DFT results

## Zr2N2ClBr in R3m, sheet, 2 layers
DFT-r2SCAN results
remark: doubtful
electron affinity (EA): 5.05 eV

## AlAs, (10-10) film, about 14 Å thick, with P for the outermost As
r²SCAN+rVV10 results
electron affinity (EA): 3.80 eV

## alpha-Ga₂O₃, (0001) surface, 9.0 Å thin film
optB86b-vdW results
electron affinity (EA): 4.24 eV
measured: Ga2O3 (C2/m): electron affinity 4 eV

## vacancy-ordered double perovskite Rb₂SnCl₆, (111) surface, 17.5 Å thin film
DFT-PBE results
electron affinity (EA): 4.24 eV